Antisite In on the P sublattice in InP (charge -1, spin 1/2, about Cs symmetry, nucleus: In with 4 In at 2.63 to 2.79 Å, part of the defect and with the most spin) was studied in DD-PBE0 on HSE06 geometries (remark: the isotropic part lacks core polarization), where its isotropic ¹¹⁵In hyperfine coupling a equals -115 MHz and its axial ¹¹⁵In hyperfine coupling b (A∥ = a + 2b) equals 133 MHz.
Within HSE, Zr on In's site next to interstitial F in bixbyite In2O3 in Ia-3 (charge +1, spin 1/2, on the In site with 6 O at a mean 2.19 Å, about C1 symmetry, nucleus: In with 6 O at 2.11 to 2.22 Å, 4.67 Å from the atom with the most spin) (remark: a lower, rearranged state exists; the isotropic part lacks core polarization) is found to have an isotropic ¹¹⁵In hyperfine coupling a of -18.4 MHz and an axial ¹¹⁵In hyperfine coupling b (A∥ = a + 2b) of 1.03 MHz.